Computed values

bare a-Al$_{2}$O$_{3}$, surface Al atom (bonded to 4 O, and to O of the adsorbate; 1.1 Å below the adsorbate-free surface's top heavy atom) beside intact adsorbed MeOH, coverage 0.90 per nm²; HSE06 ΔSCF on r²SCAN+rVV10 geometries (remark: one small patch, and a learned potential made the glass; its calibration, in a metal, may not carry over; at best metastable, as a reacted form is lower); E$_{B}$(Al 2p3/2) (adsorbate-free surface E$_{vac}$ = 0, calibrated to one experimental line) 80.39 eV
baddeleyite-type hafnium oxide, $\mathrm{Nb_{Hf}}$-$\mathrm{C_{O}}$ pair, charge 0, spin 1/2, on the O site with 4 Hf at a mean 2.20 Å, about C1 symmetry, nucleus: O with 1 Nb at 2.03 Å and 2 Hf at 2.08 to 2.13 Å, 2.73 Å from the atom with the most spin; HSE06 (remark: this charge is never the stable one); smallest-magnitude principal value of the ¹⁷O hyperfine tensor -3.24 MHz; ¹⁷O A-tensor eigenvalue of intermediate magnitude -3.92 MHz; principal component of A(¹⁷O) with the largest absolute value -12.3 MHz; core contribution to the ¹⁷O Fermi contact term 2.03 MHz